First-principles data

| compound | case | method | remark | ⁷⁵As NQCC [MHz] | net spin within the atom's Voronoi cell [electrons] |
|---|---|---|---|---|---|
| rutile germania | (As_Ge–Hᵢ) defect complex, charge +1, spin 1/2, about C1 symmetry, nucleus: As with 6 O at 1.80 to 2.21 Å, part of the defect and with the most spin | PBEsol on HSE06 geometries | this charge is never the stable one | -38.0 | 0.272 |
| gallium(III) arsenide | (O_As–Te_As) defect complex, charge +1, spin 1/2, about C1 symmetry, nucleus: As with 4 Ga at 2.42 to 2.46 Å, 2.46 Å from the atom with the most spin | PBEsol on HSE06 geometries | this charge is never the stable one | -19.8 | 0.047 |